| formula | system | method | remark | result |
|---|---|---|---|---|
| gas-phase reaction SnF4(NH2Me) → SnF4 + MeNH2 | - | ωB97M-V//PBE0-D3(BJ) | not checked against measurements | enthalpy of bond dissociation at 298 K 130.7 kJ mol⁻¹; ΔG (298 K, 1 bar) 86 kJ mol⁻¹; ΔG (500 K, 1 bar) 55 kJ mol⁻¹; ΔG (700 K, 1 bar) 23 kJ mol⁻¹ |
| gas-phase reaction SiCl2(PH3) → SiCl2 + PH3 | - | ωB97M-V//PBE0-D3(BJ) | not checked against measurements | enthalpy of bond dissociation at 298 K 28.1 kJ mol⁻¹; ΔG (298 K, 1 bar) -12 kJ mol⁻¹; ΔG (500 K, 1 bar) -40 kJ mol⁻¹; ΔG (700 K, 1 bar) -67 kJ mol⁻¹ |
| gas-phase reaction AlHMe2 → AlHMe + Me | - | ωB97M-V//PBE0-D3(BJ) | not checked against measurements | enthalpy of bond dissociation at 298 K 355.6 kJ mol⁻¹; ΔG (298 K, 1 bar) 311 kJ mol⁻¹; ΔG (500 K, 1 bar) 279 kJ mol⁻¹; ΔG (700 K, 1 bar) 248 kJ mol⁻¹ |
| gas-phase reaction W(NtBu)2(NH2)2 → W(NtBu)2(NH2) + NH2 | - | PBE0-D3(BJ) | not checked against measurements | enthalpy of bond dissociation at 298 K 392.7 kJ mol⁻¹; entropy change of the reaction at 298 K and 1 bar 169 J/(mol K) |
| the gas-phase reaction ZnEt2(NHMe2) → ZnEt2 + HNMe2 | - | ωB97M-V//PBE0-D3(BJ) | not checked against measurements | enthalpy of bond dissociation at 298 K 43.5 kJ mol⁻¹; ΔG (298 K, 1 bar) -4 kJ mol⁻¹; ΔG (500 K, 1 bar) -39 kJ mol⁻¹; ΔG (700 K, 1 bar) -73 kJ mol⁻¹ |
| gas-phase reaction SiF3(NHtBu) → SiF3 + NHtBu | - | PBE0-D3(BJ) | not checked against measurements | enthalpy of bond dissociation at 298 K 454.8 kJ mol⁻¹; entropy change of the reaction at 298 K and 1 bar 185 J/(mol K) |
| gas-phase reaction Hf(CH2Ph)(NMe2)3 → Hf(NMe2)3 + CH2Ph | - | r²SCAN-D4//PBE0-D3(BJ) | not checked against measurements | enthalpy of bond dissociation at 298 K 274.1 kJ mol⁻¹ |
| the gas-phase reaction GaMe2(OAc) → GaMe2 + OAc | - | ωB97M(2)//PBE0-D3(BJ) | not checked against measurements | enthalpy of bond dissociation at 298 K 495.8 kJ mol⁻¹ |
| gas-phase reaction Cu(hfac)(C2Me2) → Cu(hfac) + butyne | C2Me2: 2-butyne, butyne: 2-butyne, hfac: hexafluoroacetylacetonato | PBE0-D3(BJ) | this method missed its lab check | enthalpy of bond dissociation at 298 K 172.8 kJ mol⁻¹; entropy change of the reaction at 298 K and 1 bar 165 J/(mol K) |
| gas-phase reaction TiCp2(OiPr)2 → TiCp2(OiPr) + OiPr | - | PBE0-D3(BJ) | not checked against measurements | enthalpy of bond dissociation at 298 K 262.3 kJ mol⁻¹; entropy change of the reaction at 298 K and 1 bar 213 J/(mol K) |
| gas-phase reaction SEt → S + Et | - | r²SCAN-D4//PBE0-D3(BJ) | not checked against measurements | enthalpy of bond dissociation at 298 K 293.7 kJ mol⁻¹ |
| gas-phase reaction AlCl2(NHtBu) → AlCl2 + NHtBu | - | PBE0-D3(BJ) | not checked against measurements | enthalpy of bond dissociation at 298 K 397.4 kJ mol⁻¹; entropy change of the reaction at 298 K and 1 bar 190 J/(mol K) |